DFT results

formula & system & functional & remark & result \\
\hline
clean wurtzite ZnO(10-10) & ordered monolayer of the carboxylic acid C11H5F17O2 (R-COOH → RCOO* + H*, R = 1H,1H,2H,2H-perfluorodecyl, H* on a surface anion), 2.98 molecules per nm², 1 per cell & optB88-vdW on rev-vdW-DF2 geometries & not checked against measurements & ΔE_rxn per molecule (vs uncoated surface + gas, negative if favourable) -3.61 eV \\
bare (111)-oriented platinum surface & ordered monolayer of the alcohol C18H38O (R-OH → RO* + ½ H2, R = octadecyl), 3.75 molecules per nm², 1 per cell & optB88-vdW on rev-vdW-DF2 geometries & not checked against measurements & ΔE_rxn per molecule (vs uncoated surface + gas, negative if favourable) -1.79 eV \\
bare (111)-oriented silver surface & ordered monolayer of the carboxylic acid C11H5F17O2 (R-COOH → RCOO* + ½ H2, R = 1H,1H,2H,2H-perfluorodecyl), 2.32 molecules per nm², 1 per cell & optB88-vdW on rev-vdW-DF2 geometries & not checked against measurements & ΔE_rxn per molecule (vs uncoated surface + gas, negative if favourable) -1.42 eV \\
hydroxylated m-HfO2(-111) surface, 2.3 terminal OH groups and 2.3 bridging OH groups per nm² & ordered monolayer of the silanetriol C8H20O3Si (O-H* + R-Si(OH)3 → O-Si(OH)2R* + H2O, R = octyl), 4.58 molecules per nm², 2 per cell & BEEF-vdW on rev-vdW-DF2 geometries & not checked against measurements; the silanes aren't cross-linked & ΔE_rxn per molecule (vs uncoated surface + gas, negative if favourable) -1.03 eV \\
adsorbate-free monoclinic WO3(001) surface & ordered monolayer of the phosphonic acid C7H9O3P (R-PO(OH)2 → RPO3H* + H*, R = benzyl, H* on a surface anion), 1.84 molecules per nm², 1 per cell & optB88-vdW on rev-vdW-DF2 geometries & not checked against measurements; protons moved, so the layer isn't quite the equation's product & ΔE_rxn per molecule (vs uncoated surface + gas, negative if favourable) -2.54 eV \\
clean β-Mo2N(001) & ordered monolayer of the carboxylic acid C13H26O2 (R-COOH → RCOO* + ½ H2, R = dodecyl), 3.69 molecules per nm², 2 per cell & BEEF-vdW on rev-vdW-DF2 geometries & not checked against measurements; r2SCAN+rVV10's magnetism here may be an artefact; the uncoated surface has a lower, rebuilt form & ΔE_rxn per molecule (vs uncoated surface + gas, negative if favourable) -2.84 eV \\
adsorbate-free NiAl(110) & ordered monolayer of the thiol C6H6S (R-SH → RS* + ½ H2, R = phenyl), 3.46 molecules per nm², 2 per cell & r²SCAN+rVV10 on rev-vdW-DF2 geometries & not checked against measurements & ΔE_rxn per molecule (vs uncoated surface + gas, negative if favourable) -1.54 eV; φ (uncoated substrate) 4.88 eV \\
bare RuO2(110) & ordered monolayer of the phosphonic acid C6H7O3P (R-PO(OH)2 → RPO3H* + H*, R = phenyl, H* on a surface anion), 3.4 molecules per nm², 2 per cell & rev-vdW-DF2 & not checked against measurements; r2SCAN+rVV10's magnetism here may be an artefact; without spin, though the layer may be magnetic & ΔE_rxn per molecule (vs uncoated surface + gas, negative if favourable) -3.31 eV; reaction energy per unit area relative to the uncoated surface and gas-phase molecules (negative = favorable) -11.3 eV/nm² \\
hydroxylated α-quartz SiO2(0001) (9.7 geminal silanols/nm²) & ordered monolayer of the silanetriol C7H10O3Si (O-H* + R-Si(OH)3 → O-Si(OH)2R* + H2O, R = benzyl), 3.25 molecules per nm², 2 per cell & BEEF-vdW on rev-vdW-DF2 geometries & not checked against measurements; the silanes aren't cross-linked & ΔE_rxn per molecule (vs uncoated surface + gas, negative if favourable) -0.44 eV \\
uncoated rutile-phase GeO2(110) & ordered monolayer of the amine C18H39N (R-NH2 → RNH2*, R = octadecyl), 2.8 molecules per nm², 1 per cell & rev-vdW-DF2 & not checked against measurements; sensitive to the slab's thickness & ΔE_rxn per molecule (vs uncoated surface + gas, negative if favourable) -3.22 eV; reaction energy per unit area relative to the uncoated surface and gas-phase molecules (negative = favorable) -9.0 eV/nm² \\
bare (0001)-oriented titanium surface & ordered monolayer of the thiol C18H38S (R-SH → RS* + ½ H2, R = octadecyl), 3.85 molecules per nm², 2 per cell & r²SCAN+rVV10 on rev-vdW-DF2 geometries & not checked against measurements; r2SCAN+rVV10's magnetism here may be an artefact; without spin, though the layer may be magnetic & ΔE_rxn per molecule (vs uncoated surface + gas, negative if favourable) -4.61 eV \\
uncoated rutile-phase TiO2(110) & ordered monolayer of the carboxylic acid C5H10O2 (R-COOH → RCOO* + H*, R = butyl, H* on a surface anion), 3.49 molecules per nm², 2 per cell & r²SCAN+rVV10 on rev-vdW-DF2 geometries & not checked against measurements; sensitive to the slab's thickness; protons moved, so the layer isn't quite the equation's product & ΔE_rxn per molecule (vs uncoated surface + gas, negative if favourable) -2.09 eV \\
bare (110)-oriented niobium surface & ordered monolayer of the carboxylic acid C13H26O2 (R-COOH → RCOO* + ½ H2, R = dodecyl), 3.72 molecules per nm², 2 per cell & rev-vdW-DF2 & not checked against measurements; a carboxylate has bent over, and binds through its carbon too & ΔE_rxn per molecule (vs uncoated surface + gas, negative if favourable) -4.20 eV; reaction energy per unit area relative to the uncoated surface and gas-phase molecules (negative = favorable) -15.6 eV/nm² \\
adsorbate-free AlN(10-10) & ordered monolayer of the thiol C12H10S (R-SH → RS* + H*, R = biphenyl-4-yl, H* on a surface anion), 4.32 molecules per nm², 2 per cell & rev-vdW-DF2 & not checked against measurements & ΔE_rxn per molecule (vs uncoated surface + gas, negative if favourable) -3.60 eV; reaction energy per unit area relative to the uncoated surface and gas-phase molecules (negative = favorable) -15.6 eV/nm² \\
bare (111)-oriented aluminum surface & ordered monolayer of the phosphonic acid C8H19O3P (R-PO(OH)2 → RPO3H* + ½ H2, R = octyl), 3.63 molecules per nm², 1 per cell & BEEF-vdW on rev-vdW-DF2 geometries & not checked against measurements; a thicker slab binds a little more weakly & ΔE_rxn per molecule (vs uncoated surface + gas, negative if favourable) -2.71 eV \\
hydroxylated monoclinic ZrO2(-111) surface carrying 4.5 bridging OH per nm² & ordered monolayer of the silanetriol C18H40O3Si (O-H* + R-Si(OH)3 → O-Si(OH)2R* + H2O, R = octadecyl), 4.51 molecules per nm², 2 per cell & rev-vdW-DF2 & not checked against measurements; the silanes aren't cross-linked; includes a rearrangement of the surface & ΔE_rxn per molecule (vs uncoated surface + gas, negative if favourable) -2.43 eV; reaction energy per unit area relative to the uncoated surface and gas-phase molecules (negative = favorable) -11.0 eV/nm² \\
adsorbate-free GaN(10-10) & ordered monolayer of the phosphonic acid C2H7O3P (R-PO(OH)2 → RPO3H* + H*, R = ethyl, H* on a surface anion), 3.04 molecules per nm², 1 per cell & optB88-vdW on rev-vdW-DF2 geometries & not checked against measurements; protons moved, so the layer isn't quite the equation's product & ΔE_rxn per molecule (vs uncoated surface + gas, negative if favourable) -5.55 eV \\
bare β-Ga2O3(010) & ordered monolayer of the alcohol C4H10O (R-OH → RO* + H*, R = butyl, H* on a surface anion), 4.37 molecules per nm², 3 per cell & r²SCAN+rVV10 on rev-vdW-DF2 geometries & not checked against measurements; the uncoated surface has a lower, rebuilt form; includes a rearrangement of the surface & ΔE_rxn per molecule (vs uncoated surface + gas, negative if favourable) -2.25 eV \\
bare (110)-oriented tantalum surface & ordered monolayer of the carboxylic acid C12H24O3 (R-COOH → RCOO* + ½ H2, R = 11-hydroxyundecyl), 3.72 molecules per nm², 2 per cell & rev-vdW-DF2 & not checked against measurements; a carboxylate has bent over, and binds through its carbon too & ΔE_rxn per molecule (vs uncoated surface + gas, negative if favourable) -4.43 eV; reaction energy per unit area relative to the uncoated surface and gas-phase molecules (negative = favorable) -16.5 eV/nm² \\
bare (111)-oriented rhodium surface & ordered monolayer of C6H6O (R-OH → RO* + ½ H2, R = phenyl), 4.02 molecules per nm², 2 per cell & rev-vdW-DF2 & not checked against measurements; a ring has leant over, and binds through its carbons & ΔE_rxn per molecule (vs uncoated surface + gas, negative if favourable) -1.21 eV; reaction energy per unit area relative to the uncoated surface and gas-phase molecules (negative = favorable) -4.9 eV/nm² \\
bare (100)-oriented copper surface & ordered monolayer of the phosphonic acid C6H6F9O3P (R-PO(OH)2 → RPO3H* + ½ H2, R = 1H,1H,2H,2H-perfluorohexyl), 3.16 molecules per nm², 1 per cell & rev-vdW-DF2 & not checked against measurements & ΔE_rxn per molecule (vs uncoated surface + gas, negative if favourable) -1.86 eV; reaction energy per unit area relative to the uncoated surface and gas-phase molecules (negative = favorable) -5.9 eV/nm²; φ (uncoated substrate) 4.81 eV \\
bare (111)-oriented iridium surface & ordered monolayer of the carboxylic acid C13H23F3O2 (R-COOH → RCOO* + ½ H2, R = 12,12,12-trifluorododecyl), 3.14 molecules per nm², 1 per cell & BEEF-vdW on rev-vdW-DF2 geometries & not checked against measurements; a thicker slab probably binds a little more strongly & ΔE_rxn per molecule (vs uncoated surface + gas, negative if favourable) -1.36 eV \\
bare (110)-oriented tungsten surface & ordered monolayer of the carboxylic acid C12H25NO2 (R-COOH → RCOO* + ½ H2, R = 11-aminoundecyl), 4.72 molecules per nm², 1 per cell & BEEF-vdW on rev-vdW-DF2 geometries & not checked against measurements; a carboxylate has bent over, and binds through its carbon too & ΔE_rxn per molecule (vs uncoated surface + gas, negative if favourable) -2.39 eV \\